Calculated properties

r²SCAN gives an O atom (bonded to 1 In and 3 Zn; 2.48 Å from the defect) at an O vacancy (charge +2; the missing O was bonded to 2 In and 1 Zn; nearest metals Zn at 2.0 Å, In at 2.5 Å, In at 2.6 Å, Zn at 2.8 Å and Zn at 3.0 Å) in melt-quenched amorphous InGaZnO$_{4}$ (quench rate 270 K/ps) (remark: not checked against measurements; a learned potential made the glass; includes a lasting rearrangement of the glass; without the cell's charged background, about 0.2 eV higher per unit of positive charge; with the core hole its sign may differ) an initial-state O 1s binding-energy shift (relative to its element's mean in the defect-free film) of 0.32 eV and an initial-state O 1s binding-energy shift (relative to the same atom without the defect) of 0.36 eV.